Simulation summary

Within r2SCAN, the (102) face of Ni2AlSi (space group P2_1) (slab: large) is found to have a r²SCAN adsorption energy of H of -0.53 eV.
Within r2SCAN, Lu2Ge2O7 (space group C2/m) (no spin) is found to have a density of 6.76 g/cm³ and a crystal binding energy relative to isolated atoms of 6.11 eV/atom.
Within r2SCAN+rVV10, the (001) surface of CsLiCdSe2 (space group I-4m2) (remark: may be polar) is found to have a surface formation energy of 0.9 J/m2.
Within r2SCAN, the (110) face of PdAl2 (space group I4/mmm) is found to have a surface formation energy of 0.7 J/m2.
Mg2GaB (space group P-3m1) was studied in r2SCAN, where its net spin moment equals 0.0 Bohr magnetons per atom.
Li16Zn8Al16Se37S2 (space group P1) was studied in r2SCAN+rVV10, where its decomposition energy (negative if stable) equals 39 meV atom⁻¹.
KNaSb2F10 (space group P1) was studied in r2SCAN+rVV10, where its density equals 3.72 g/cm³, its decomposition energy (negative if stable) equals 39 meV atom⁻¹ and its crystal binding energy relative to isolated atoms equals 3.91 eV/atom.
The (102) surface of LiAgAlBS4 (space group I-4) was studied in r2SCAN, where its surface formation energy equals 0.5 J/m2.
YSc3Pt4Sb4 (space group P-43m) was studied in r2SCAN+rVV10, where its ΔHf equals -1.3 eV/atom.
MnTaO3 (space group R-3) was studied in r2SCAN, where its G equals 44 GPa and its elastic modulus equals 121 GPa.
Co2Sn3Te3 (space group R-3) was studied in r2SCAN+rVV10, where its volume equals 24 Å^3/atom.
Within r2SCAN, CsLiMg6(BF4)14 (space group P-3) is found to have a G of 5 GPa and an elastic modulus of 10 GPa.
Within r2SCAN+rVV10, Na3Sn2GeP3 (space group Cm) is found to have a density of 3.59 g/cm³, a decomposition energy (negative if stable) of 34 meV atom⁻¹ and a crystal binding energy relative to isolated atoms of 3.13 eV/atom.
The (110) face of Ba3Pb2(BO3)3Br (space group C222_1) was studied in band alignment in G0W0 (on r2SCAN's bands) (remark: from the mean of two faces 1.0 eV apart), where its IP (G0W0, most stable surface) equals 5.89 eV and its EA (G0W0) equals 0.62 eV.
Within r2SCAN+rVV10, Ca3SiO (space group P6_3/mmc) is found to have a net spin moment of 0.0 Bohr magnetons per atom.
Within r2SCAN, Ra4TiO6 (space group Cmcm) is found to have a volume of 19 Å^3/atom.
The (001) face of VSeS (space group Imma) was studied in PBEsol, where its surface formation energy equals 0.3 J/m2.
Na2ZnGeO4 (space group Pc) was studied in HSE06, where its theoretical Eg (direct) equals 4.62 eV, its theoretical Eg^SOC equals 4.53 eV, its density equals 3.84 g/cm³ and its decomposition energy (negative if stable) equals -25 meV atom⁻¹.
Within r2SCAN+U, LiCoP2O7 (space group P2_1) is found to have a largest local moment of 3.06 μB, a magnetization of 0.00 T and an energy by which FM order is favored over the best competing order of -16 meV per magnetic atom.
RbK3Cu4Se4 (space group P-3m1) was studied in HSE06, where its theoretical bandgap energy equals 1.4 eV.
ordered Mg0.2Zn0.8O (space group Cmc2_1) was studied in HSE06, where its ΔHf equals -1.8 eV/atom.
Within PBE0, Tl11CuPa4F32 (space group Cm) is found to have a density of 6.68 g/cm³ and a decomposition energy (negative if stable) of 17 meV atom⁻¹.
The (001) face of BaScHf2N4 (space group P4/nmm) was studied in r2SCAN, where its electron work function equals 2.5 eV.
The (102) face of Ge2Si (space group I4/mmm) was studied in r2SCAN, where its surface formation energy equals 1.0 J/m2.
FeCo2Sn3 (space group Cmmm) was studied in PBEsol, where its net spin moment equals 0.0 Bohr magnetons per atom.
CsSr6Nb16O32 (space group Pmm2) was studied in r2SCAN, where its density equals 5.55 g/cm³, its decomposition energy (negative if stable) equals 35 meV atom⁻¹, its crystal binding energy relative to isolated atoms equals 6.55 eV/atom and its N(EF) equals 0.11 per eV per atom.
Within r2SCAN+rVV10, RbSn2CN3H6Br6 (space group R3) is found to have a density of 3.42 g/cm³, a decomposition energy (negative if stable) of 36 meV atom⁻¹ and a crystal binding energy relative to isolated atoms of 3.48 eV/atom.
Within r2SCAN, Ba2ZnPoO6 (space group Fm-3m) is found to have a B0 of 123 GPa.
Within r2SCAN, K2Na6Mg7ZnH24 (space group R-3) is found to have a B0 of 41 GPa.
Within HSE06, Ag3Zn2TaO6 (space group C2/m) is found to have a theoretical bandgap energy of 2.6 eV.
Within r2SCAN, zincblende copper monochloride is found to have a net spin moment of 0.0 Bohr magnetons per atom.
K2InNbO5 (space group Ima2) was studied in HSE06, where its theoretical bandgap energy equals 4.5 eV.